First-principles data

We ran GGA-PBEsol on a copper dopant on a palladium site (Cu$_{Pd}$) (site 1 of 3) in monoclinic Pd$_{3}$Ni$_{5}$Ge$_{4}$ (space group Pm) (substituted fraction x = 1/6) and found that its electronic density of states near the Fermi level (within about 0.4 eV) is 0.486 states/eV per atom. When the (110) surface of V5Mo4 (space group I4/mmm) (6.4 Å film) is calculated with r²SCAN, the work function φ is 4.80 eV. We ran TM on orthorhombic Sc$_{3}$Ag$_{2}$RhGe$_{3}$ (space group Amm2) and found that its electronic density of states near the Fermi level (within about 0.4 eV) is 0.486 states/eV per atom. When a calcium dopant on a titanium site (Ca$_{Ti}$) in AlB2-type titanium diboride (substituted fraction x = 1/8) is calculated with HSE, the electronic density of states near the Fermi level (within about 0.4 eV) is 0.139 states/eV per atom.